{"compound": "amorphous InGaZnO4 generated with a cooling rate of 3 K/ps", "system": "O atom (bonded to 1 In, 2 Ga and 1 Zn; 3.76 Å from the defect) at an O vacancy holding one H (charge -1; as H on metal; the missing O was bonded to 3 Ga; nearest metals Ga at 1.9 Å, Ga at 2.4 Å, Ga at 2.5 Å, Ga at 2.7 Å and Zn at 3.4 Å)", "method": "r2SCAN", "remark": "not checked against measurements; a learned potential made the glass; it may ionize in a larger cell; metals trap two of the electrons, and in HSE06 such forms are almost never as stable as charge +1; without the cell's charged background, about 0.2 eV higher per unit of positive charge; with the core hole its sign may differ", "O 1s BE shift (initial state only) vs. mean O BE of the defect-free film [eV]": 0.15, "ΔEB(O 1s, initial state) with respect to the same site in the defect-free cell [eV]": -0.24}